crystal & theory & remark & result \\
\hline
isolated Hf adatom at the A step of stepped Pd(111) (square microfacet) & transition-state theory on PBEsol & the same calculation in r2SCAN+rVV10 missed its lab check on barriers; the adatom is metastable, as it's lower once it enters or rearranges the surface & hopping rate per path for step descent at 25 °C 2e-11 s⁻¹; hopping rate per path for step descent at 100 °C 8.3e-07 s⁻¹; hopping rate per path for step descent at 250 °C 0.15 s⁻¹; hopping rate per path for step descent at 400 °C 130 s⁻¹ \\
single In adatom at a close-packed step on vicinal Ag(100) & transition-state theory on RPBE with r2SCAN+rVV10's prefactor & the same calculation in r2SCAN+rVV10 missed its lab check on barriers & hopping rate per path for step descent at 25 °C 2.2e+06 s⁻¹; hopping rate per path for step descent at 100 °C 3.5e+07 s⁻¹; hopping rate per path for step descent at 250 °C 8.3e+08 s⁻¹; hopping rate per path for step descent at 400 °C 4.8e+09 s⁻¹ \\
single Hf adatom at a close-packed step on vicinal Ni(100) & transition-state theory on r2SCAN+rVV10 with RPBE's prefactor & this method missed its lab check on barriers; the adatom is metastable, as it's lower once it enters or rearranges the surface & hopping rate per path for step descent at 25 °C 6.7e-14 s⁻¹; hopping rate per path for step descent at 100 °C 8.5e-09 s⁻¹; hopping rate per path for step descent at 250 °C 0.0056 s⁻¹; hopping rate per path for step descent at 400 °C 9.5 s⁻¹ \\
isolated Ni adatom at the A step of stepped Ir(111) (square microfacet) & transition-state theory on RPBE with r2SCAN+rVV10's prefactor & the same calculation in r2SCAN+rVV10 missed its lab check on barriers; functionals disagree on its spin & hopping rate per path for step descent at 25 °C 4.3e+06 s⁻¹; hopping rate per path for step descent at 100 °C 6.4e+07 s⁻¹; hopping rate per path for step descent at 250 °C 1.4e+09 s⁻¹; hopping rate per path for step descent at 400 °C 7.8e+09 s⁻¹ \\
a single Ru adatom at a close-packed step of Au(100) & transition-state theory on PBEsol with r2SCAN+rVV10's prefactor & the same calculation in r2SCAN+rVV10 missed its lab check on barriers; the adatom is metastable, as it's lower once it enters or rearranges the surface & hopping rate per path for step descent at 25 °C 4.9e-15 s⁻¹; hopping rate per path for step descent at 100 °C 1.3e-09 s⁻¹; hopping rate per path for step descent at 250 °C 0.0020 s⁻¹; hopping rate per path for step descent at 400 °C 5.3 s⁻¹ \\
single Mn adatom at a close-packed step on vicinal Ta(110) & transition-state theory on RPBE with PBEsol's prefactor & the same calculation in r2SCAN+rVV10 missed its lab check on barriers; functionals disagree on its spin & hopping rate per path for step descent at 25 °C 0.040 s⁻¹; hopping rate per path for step descent at 100 °C 24 s⁻¹; hopping rate per path for step descent at 250 °C 35000 s⁻¹; hopping rate per path for step descent at 400 °C 2e+06 s⁻¹ \\
isolated Zn atom adsorbed at the B-type ledge of Cu(111) (triangular microfacet geometry) & transition-state theory on RPBE with r2SCAN+rVV10's prefactor & the same calculation in r2SCAN+rVV10 missed its lab check on barriers; only a scale, as the barrier is under 3 kT & hopping rate per path for step descent at 400 °C 1.7e+11 s⁻¹ \\
a single Mg adatom at an A step (with a square microfacet) of Al(111) & transition-state theory on RPBE with r2SCAN+rVV10's prefactor & the same calculation in r2SCAN+rVV10 missed its lab check on barriers; only a scale, as the barrier is under 3 kT & hopping rate per path for step descent at 400 °C 1.2e+11 s⁻¹ \\
single Sb adatom at a close-packed step on vicinal Rh(100) & transition-state theory on PBEsol & the same calculation in r2SCAN+rVV10 missed its lab check on barriers & hopping rate per path for step descent at 25 °C 3.5e-12 s⁻¹; hopping rate per path for step descent at 100 °C 2.2e-07 s⁻¹; hopping rate per path for step descent at 250 °C 0.065 s⁻¹; hopping rate per path for step descent at 400 °C 70 s⁻¹ \\